Computed values

| Formula | System | Functional | Remark | Initial-state O 1s binding-energy shift (relative to its element's mean in the defect-free film) [eV] | Initial-state O 1s binding-energy shift (relative to the same atom without the defect) [eV] |
|---|---|---|---|---|---|
| non-crystalline In–Ga–Zn oxide with [In]:[Ga]:[Zn] = 2:1:3 | O atom (bonded to 1 In, 1 Ga and 2 Zn; 3.59 Å from the defect) at interstitial H (charge -1; as H on metal; nearest metals In at 1.8 Å, Ga at 1.9 Å, Zn at 2.5 Å, Zn at 3.2 Å and In at 3.3 Å) | r²SCAN | not checked against measurements; a learned potential made the glass; usually not the lowest form at this charge; includes a lasting rearrangement of the glass; without the cell's charged background, about 0.2 eV higher per unit of positive charge; with the core hole its sign may differ | -0.14 | -0.05 |
| amorphous In-Ga-Zn oxide (In:Ga:Zn = 2:1:2) | O atom (bonded to 2 In, 1 Ga and 1 Zn; 3.22 Å from the defect) at an O vacancy (charge +2; the missing O was bonded to 1 In, 1 Ga and 2 Zn; nearest metals Ga at 2.1 Å, Zn at 2.4 Å, In at 2.6 Å, Zn at 2.8 Å and In at 3.1 Å) | r²SCAN | not checked against measurements; a learned potential made the glass; includes a lasting rearrangement of the glass; without the cell's charged background, about 0.2 eV higher per unit of positive charge; with the core hole its sign may differ | 0.57 | -0.11 |
| amorphous In-Zn-O with In:Zn = 1:5 | O atom (neighbours Zn at 1.89 Å (which has 3 O), Zn at 1.89 Å (4 O), Zn at 1.90 Å (4 O); 3.46 Å from the defect) at an O vacancy with one H 2.2 Å away (charge -1; as H on metal; the missing O was bonded to 4 Zn; the metals nearest to the vacant site are Zn at 1.6 Å, Zn at 1.6 Å, Zn at 1.9 Å, Zn at 2.3 Å and Zn at 3.4 Å) | r²SCAN | not checked against measurements; a learned potential made the glass; it may ionize in a larger cell; metals trap two of the electrons, and in HSE06 such forms are almost never as stable as charge +1; without the cell's charged background, about 0.2 eV higher per unit of positive charge; with the core hole its sign may differ | -0.65 | -0.86 |
| amorphous In-Zn oxide (In:Zn = 5:1) | O atom (neighbours In at 2.10 Å (which has 6 O), In at 2.11 Å (5 O), In at 2.14 Å (6 O); 2.56 Å from the defect) at an O vacancy holding two H (charge 0; as two H on metals; the missing O was bonded to 3 In; nearest metals In at 2.0 Å, In at 2.3 Å, In at 2.5 Å, Zn at 2.9 Å and In at 3.4 Å) | r²SCAN | not checked against measurements; a learned potential made the glass; with the core hole its sign may differ | -0.81 | -0.91 |